Within LAK on r2SCAN geometries, an In atom (bonded to 6 O; 3.96 Å from the defect) at an O vacancy (charge +2; the missing O was bonded to 2 Ga and 2 Zn; nearest metals Ga at 2.1 Å, Zn at 2.2 Å, Zn at 2.3 Å, Ga at 2.3 Å and In at 3.4 Å) in amorphous InGaZnO4 generated with a cooling rate of 3 K/ps (remark: such values missed their lab check, which had only other elements; a learned potential made the glass; the sign means little, as η is near 1) is found to have a ¹¹⁵In quadrupole coupling C_Q (eQV_zz/h) of 160 MHz.